Simulation summary

[RPBE on r2SCAN+rVV10 geometries] ferroelectric Pca2_1 HfO2(001) film sandwiched between N-terminated ZrN(111) electrodes under short-circuit conditions, 8 cation planes thick, rock-salt ZrN strained to fit the film, abrupt single-domain model, polarization counted from cubic fluorite (remark: the same calculation in HSE06 missed its lab check; the electrode is strained by up to 6.9%; an electrode reconstructed): hole barrier (interface that the polarization points toward) = 0.85 eV